Formula, Symmetry, System, Functional, Result
Li2Mg3Al2Te2Se5, "P-3m1, trigonal", -, "a learned potential, on slabs that it relaxed and DFT didn't", "mean surface energy of the equilibrium shape, from slabs that a learned potential relaxed and DFT didn't 0.26 J/m²; share of the equilibrium shape on its main form of face, from slabs that a learned potential relaxed and DFT didn't 70 %; flatness of the equilibrium shape, from slabs that a learned potential relaxed and DFT didn't 4.05; elongation of the equilibrium shape, from slabs that a learned potential relaxed and DFT didn't 1; sphericity of the equilibrium shape, from slabs that a learned potential relaxed and DFT didn't 0.66"
K2ZnB2O5, "C2/c, monoclinic", -, "a learned potential, on slabs that it relaxed and DFT didn't", "mean surface energy of the equilibrium shape, from slabs that a learned potential relaxed and DFT didn't 0.44 J/m²; share of the equilibrium shape on its main form of face, from slabs that a learned potential relaxed and DFT didn't 62 %; flatness of the equilibrium shape, from slabs that a learned potential relaxed and DFT didn't 1.16; elongation of the equilibrium shape, from slabs that a learned potential relaxed and DFT didn't 2.07; sphericity of the equilibrium shape, from slabs that a learned potential relaxed and DFT didn't 0.82"
Au2TiTe6, "P-3m1, trigonal", -, "a learned potential, on slabs that it relaxed and DFT didn't", "mean surface energy of the equilibrium shape, from slabs that a learned potential relaxed and DFT didn't 0.37 J/m²; share of the equilibrium shape on its main form of face, from slabs that a learned potential relaxed and DFT didn't 46 %; flatness of the equilibrium shape, from slabs that a learned potential relaxed and DFT didn't 1.39; elongation of the equilibrium shape, from slabs that a learned potential relaxed and DFT didn't 1; sphericity of the equilibrium shape, from slabs that a learned potential relaxed and DFT didn't 0.88"
Gd3Cu2Al3O12, "Ia-3d, cubic", -, "a learned potential, on slabs that it relaxed and DFT didn't", "mean surface energy of the equilibrium shape, from slabs that a learned potential relaxed and DFT didn't 1.70 J/m²; share of the equilibrium shape on its main form of face, from slabs that a learned potential relaxed and DFT didn't 34 %; flatness of the equilibrium shape, from slabs that a learned potential relaxed and DFT didn't 1; elongation of the equilibrium shape, from slabs that a learned potential relaxed and DFT didn't 1; sphericity of the equilibrium shape, from slabs that a learned potential relaxed and DFT didn't 0.98"
Fe3Co2As4, P42/m, -, "a learned potential, on slabs that it relaxed and DFT didn't", "mean surface energy of the equilibrium shape, from slabs that a learned potential relaxed and DFT didn't 1.06 J/m²; share of the equilibrium shape on its main form of face, from slabs that a learned potential relaxed and DFT didn't 47 %; flatness of the equilibrium shape, from slabs that a learned potential relaxed and DFT didn't 1; elongation of the equilibrium shape, from slabs that a learned potential relaxed and DFT didn't 1.28; sphericity of the equilibrium shape, from slabs that a learned potential relaxed and DFT didn't 0.91"
CsIrGa4Sb2, "P4/mmm, tetragonal", face: (0 0 1), "a learned potential, on slabs that it relaxed and DFT didn't", "mean surface energy of the equilibrium shape, from slabs that a learned potential relaxed and DFT didn't 0.58 J/m²; share of the equilibrium shape on its main form of face, from slabs that a learned potential relaxed and DFT didn't 36 %; flatness of the equilibrium shape, from slabs that a learned potential relaxed and DFT didn't 1.92; elongation of the equilibrium shape, from slabs that a learned potential relaxed and DFT didn't 1; sphericity of the equilibrium shape, from slabs that a learned potential relaxed and DFT didn't 0.88; share of the equilibrium shape on {001}, from slabs that a learned potential relaxed and DFT didn't 36 %"
Ba3NiNb2O9, "P6_3/mmc, hexagonal", -, "a learned potential, on slabs that it relaxed and DFT didn't", "mean surface energy of the equilibrium shape, from slabs that a learned potential relaxed and DFT didn't 1.19 J/m²; share of the equilibrium shape on its main form of face, from slabs that a learned potential relaxed and DFT didn't 31 %; flatness of the equilibrium shape, from slabs that a learned potential relaxed and DFT didn't 1; elongation of the equilibrium shape, from slabs that a learned potential relaxed and DFT didn't 1.06; sphericity of the equilibrium shape, from slabs that a learned potential relaxed and DFT didn't 0.95"
Mg2Hf, "P-3m1, trigonal", face: (0 0 1), "a learned potential, on slabs that it relaxed and DFT didn't", "mean surface energy of the equilibrium shape, from slabs that a learned potential relaxed and DFT didn't 1.09 J/m²; share of the equilibrium shape on its main form of face, from slabs that a learned potential relaxed and DFT didn't 35 %; flatness of the equilibrium shape, from slabs that a learned potential relaxed and DFT didn't 1.12; elongation of the equilibrium shape, from slabs that a learned potential relaxed and DFT didn't 1; sphericity of the equilibrium shape, from slabs that a learned potential relaxed and DFT didn't 0.94; share of the equilibrium shape on {001}, from slabs that a learned potential relaxed and DFT didn't 21 %"